| compound | system | method | remark | energy change on moving the solute from a substitutional site in bulk W to the most stable segregation site [eV] |
|---|---|---|---|---|
| W (bcc) sigma-5 (310)[001] symmetric tilt boundary containing F | one segregated atom for every 0.79 nm² of boundary | GGA-PBEsol | the same calculation in r2SCAN missed its lab check | -2.78 |